DFT results

- SnP3 in No. 166: PBE+rVV10L formation energy -0.06 eV/atom
- TiZr2N3 in No. 139: PBEsol bulk modulus 267 GPa
- white tin (Sn): r²SCAN density of states within about 0.2 eV of the Fermi level 0.443 states/eV per atom, mean Fermi velocity 13.38 10⁵ m/s, Drude plasma energy (mean over directions) 9.095 eV, Drude plasma energy (in the basal plane) 9.364 eV, Drude plasma energy (along c) 8.531 eV, resistivity times mean free path, ρλ (mean over directions) 8.599 10⁻¹⁶ Ω m²
- ordered Ge0.25Si0.75 in No. 42, -1% axial strain in the [100] direction: PET-OMat-S (machine-learned potential) energy relative to the unstrained cell 0.975 meV/atom, uniaxial stress, positive in tension -1.431 GPa